DFT results

| crystal | system | theory | remark | result |
|---|---|---|---|---|
| aqueous-phase ligand exchange [Cu(H2O)6]²⁺ + C7H5O2⁻ → [Cu(C7H5O2)(H2O)5]⁺ + H2O | ligand, in any protonation state: benzoate | r²SCAN-D4/SMD//B3LYP-D4 with 12 explicit outer waters | the same calculation in ωB97M-V/SMD missed its lab check; the method's mean absolute error on like measurements is 1.9 log units | log10 of the stability constant at 25 °C 6.9 |
| the aqueous equilibrium [Au(H2O)2]⁺ + C3H2O4²⁻ ⇌ [Au(C3H3O4)(OH)]⁻ + H2O | ligand, in any protonation state: malonate | ωB97M-V/SMD//B3LYP-D4 with no outer waters | this method missed its lab check; the method's mean absolute error on like measurements is 8.1 log units | log10 of the stability constant at 25 °C 12.9; standard-state reaction Gibbs free energy (25 °C) -73.6 kJ mol⁻¹ |
| [In(H2O)6]³⁺ + C2H2N3⁻ ⇌ [In(C2H3N3)(OH)(H2O)4]²⁺ + H2O in water | ligand, in any protonation state: 1,2,4-triazole | r²SCAN-D4/SMD//B3LYP-D4 with no outer waters | the same calculation in ωB97M-V/SMD missed its lab check; the method's mean absolute error on like measurements is 8.8 log units | log10 of the stability constant at 25 °C 17.1 |
| aqueous equilibrium [Zr(H2O)8]⁴⁺ + Cl⁻ ⇌ [ZrCl(H2O)7]³⁺ + H2O | - | ωB97M-V/SMD//B3LYP-D4 with no outer waters | this method missed its lab check; the method's mean absolute error on like measurements is 8.1 log units | log10 of the stability constant at 25 °C 7.5; standard-state reaction Gibbs free energy (25 °C) -42.6 kJ mol⁻¹ |
| NH2OH binding to [Cu(NH2OH)(H2O)5]²⁺ in water (giving [Cu(NH2OH)2(H2O)4]²⁺ + H2O) | ligand, in any protonation state: hydroxylamine | PBE0-D3(BJ)/SMD//B3LYP-D4 with 12 explicit outer waters | the same calculation in ωB97M-V/SMD missed its lab check; the method's mean absolute error on like measurements is 2.2 log units | log10 of the stability constant at 25 °C 3.7 |
| [Fe(H2O)6]³⁺ + C3H10N2 ⇌ [Fe(C3H11N2)(OH)(H2O)4]³⁺ + H2O in water | ligand, in any protonation state: 1,3-diaminopropane | r²SCAN-D4/SMD//B3LYP-D4 with no outer waters | the same calculation in ωB97M-V/SMD missed its lab check; the method's mean absolute error on like measurements is 8.8 log units | log10 of the stability constant at 25 °C 21.5 |
| complex-formation equilibrium Cu(H2O)4⁺ + CO3²⁻ = Cu(CO3)(H2O)2⁻ + 2 H2O in aqueous medium | ligand, in any protonation state: carbonate | PBE0-D3(BJ)/SMD//B3LYP-D4 with no outer waters | the same calculation in ωB97M-V/SMD missed its lab check; the method's mean absolute error on like measurements is 8.8 log units | log10 of the stability constant at 25 °C 13.5 |
| N2H4 binding to [Co(H2O)6]²⁺ in water (giving [Co(N2H4)(H2O)5]²⁺ + H2O) | ligand, in any protonation state: hydrazine | ωB97M-V/C-PCM//B3LYP-D4 with no outer waters | the same calculation in ωB97M-V/SMD missed its lab check | log10 of the stability constant at 25 °C 4.7 |
| ligand substitution [Ru(H2O)6]³⁺ + C6H8N3O2⁻ → [Ru(C6H8N3O2)(H2O)3]²⁺ + 3 H2O in water | ligand, in any protonation state: L-histidinate | r²SCAN-D4/SMD//B3LYP-D4 with 12 explicit outer waters | the same calculation in ωB97M-V/SMD missed its lab check; the method's mean absolute error on like measurements is 1.9 log units | log10 of the stability constant at 25 °C 26.1 |
| complexation equilibrium [Mn(H2O)6]²⁺ + SO4²⁻ ⇌ [Mn(SO4)(H2O)5] + H2O in water | ligand, in any protonation state: sulfate | r²SCAN-D4/SMD//B3LYP-D4 with 12 explicit outer waters | the same calculation in ωB97M-V/SMD missed its lab check; the method's mean absolute error on like measurements is 1.9 log units | log10 of the stability constant at 25 °C 4.4 |
| HO2⁻ binding to [Y(HO2)2(H2O)5]⁺ in water to give [Y(HO2)3(H2O)3] with release of 2 H2O | ligand, in any protonation state: peroxide | ωB97M-V/C-PCM//B3LYP-D4 with no outer waters | the same calculation in ωB97M-V/SMD missed its lab check | log10 of the stability constant at 25 °C 17.8 |
| [Ru(H2O)6]³⁺ + C7H5O2⁻ ⇌ [Ru(C7H5O2)(H2O)5]²⁺ + H2O in water | ligand, in any protonation state: benzoate | ωB97M-V/C-PCM//B3LYP-D4 with no outer waters | the same calculation in ωB97M-V/SMD missed its lab check | log10 of the stability constant at 25 °C 25.8 |
| [In(NH2OH)2(H2O)4]³⁺ + NH2OH ⇌ [In(NH2OH)3(H2O)3]³⁺ + H2O in water | ligand, in any protonation state: hydroxylamine | r²SCAN-D4/SMD//B3LYP-D4 with 12 explicit outer waters | the same calculation in ωB97M-V/SMD missed its lab check; the method's mean absolute error on like measurements is 1.9 log units | log10 of the stability constant at 25 °C 2.2 |
| the aqueous equilibrium [Zn(H2O)6]²⁺ + C3H3N2⁻ ⇌ [Zn(C3H4N2)(OH)(H2O)3]⁺ + 2 H2O | ligand, in any protonation state: pyrazole | ωB97M-V/SMD//B3LYP-D4 with 12 explicit outer waters plus a DLPNO-CCSD(T) correction found without them | the same calculation in ωB97M-V/SMD missed its lab check; the method's mean absolute error on like measurements is 2.3 log units | log10 of the stability constant at 25 °C 9.9 |
| the aqueous equilibrium [In(H2PO4)(H2O)5]²⁺ + H2PO4⁻ ⇌ [In(H2PO4)2(H2O)4]⁺ + H2O | ligand, in any protonation state: phosphate | PBE0-D3(BJ)/SMD//B3LYP-D4 with no outer waters | the same calculation in ωB97M-V/SMD missed its lab check; the method's mean absolute error on like measurements is 8.8 log units | log10 of the stability constant at 25 °C 8.5 |
| the aqueous equilibrium [Co(H2O)6]²⁺ + C3H10N2 ⇌ [Co(C3H10N2)(H2O)4]²⁺ + 2 H2O | ligand, in any protonation state: 1,3-diaminopropane | r²SCAN-D4/SMD//B3LYP-D4 with no outer waters | the same calculation in ωB97M-V/SMD missed its lab check; the method's mean absolute error on like measurements is 8.8 log units | log10 of the stability constant at 25 °C 11.3 |
| the aqueous equilibrium [In(H2O)6]³⁺ + C2H4NO2⁻ ⇌ [In(C2H4NO2)(H2O)4]²⁺ + 2 H2O | ligand, in any protonation state: acetohydroxamate | ωB97M-V/SMD//B3LYP-D4 with 12 explicit outer waters plus a DLPNO-CCSD(T) correction found without them | the same calculation in ωB97M-V/SMD missed its lab check; the method's mean absolute error on like measurements is 2.3 log units | log10 of the stability constant at 25 °C 13.0 |
| ligand-exchange equilibrium [Pb(H2O)6]²⁺ + C6H5N3 ⇌ [Pb(C6H5N3)(H2O)4]²⁺ + 2 H2O in water | ligand, in any protonation state: benzotriazole | LC-ωPBE-D3(BJ)/SMD//B3LYP-D4 with no outer waters | the same calculation in ωB97M-V/SMD missed its lab check; the method's mean absolute error on like measurements is 8.8 log units | log10 of the stability constant at 25 °C 0.0 |
| anation of aqueous [SnF4(H2O)2] by F⁻ to give [SnF5(H2O)]⁻ and H2O | - | PBE0-D3(BJ)/SMD//B3LYP-D4 with 12 explicit outer waters | the same calculation in ωB97M-V/SMD missed its lab check; the method's mean absolute error on like measurements is 2.2 log units | log10 of the stability constant at 25 °C 3.2 |
| aqueous complexation reaction [MnCl(H2O)5]⁺ + Cl⁻ = [MnCl2(H2O)4]⁰ + H2O | - | PBE0-D3(BJ)/SMD//B3LYP-D4 with no outer waters | the same calculation in ωB97M-V/SMD missed its lab check; the method's mean absolute error on like measurements is 8.8 log units | log10 of the stability constant at 25 °C 6.2 |
| [Ga(H2O)6]³⁺ + C2H3N3 ⇌ [Ga(C2H3N3)(H2O)5]³⁺ + H2O in water | ligand, in any protonation state: 1,2,4-triazole | ωB97M-V/SMD//B3LYP-D4 with 12 explicit outer waters plus a DLPNO-CCSD(T) correction found without them | the same calculation in ωB97M-V/SMD missed its lab check; the method's mean absolute error on like measurements is 2.3 log units | log10 of the stability constant at 25 °C 4.2 |
| complexation reaction [CrF5(H2O)]²⁻ + F⁻ = [CrF6]³⁻ + H2O in water | - | ωB97M-V/SMD//B3LYP-D4 with no outer waters | this method missed its lab check; the method's mean absolute error on like measurements is 8.1 log units | log10 of the stability constant at 25 °C 6.9; standard-state reaction Gibbs free energy (25 °C) -39.6 kJ mol⁻¹ |
| aqueous complexation of [Ga(H2O)6]³⁺ with the dianion C6H4O2²⁻ yielding [Ga(C6H4O2)(H2O)4]⁺ plus 2 H2O | ligand, in any protonation state: catecholate | PBE0-D3(BJ)/SMD//B3LYP-D4 with no outer waters | the same calculation in ωB97M-V/SMD missed its lab check; the method's mean absolute error on like measurements is 8.8 log units | log10 of the stability constant at 25 °C 43.1 |
| [In(H2O)6]³⁺ + C5H5N ⇌ [In(C5H5N)(H2O)5]³⁺ + H2O in water | ligand, in any protonation state: pyridine | ωB97M-V/SMD//B3LYP-D4 with no outer waters | this method missed its lab check; the method's mean absolute error on like measurements is 8.1 log units | log10 of the stability constant at 25 °C 4.3; standard-state reaction Gibbs free energy (25 °C) -24.4 kJ mol⁻¹ |